At the r²SCAN+D3(BJ) level, monoclinic C2H9N4Te4P (#9) shows a theoretical Eg of 1.4 eV.
At the r²SCAN+D3(BJ) level, triclinic C5H10N10O2 (#2) (P = 2 GPa) shows a theoretical Eg of 3.5 eV.
In experiments on HgCl2 (Pnma), the band gap is 4.4 eV. At the rev-vdW-DF2 level, rhombohedral HgCl2 (#166) shows a theoretical Eg of 1.8 eV.
According to HSE06, monoclinic MnCrF5 (#15) has a theoretical Eg of 3.7 eV.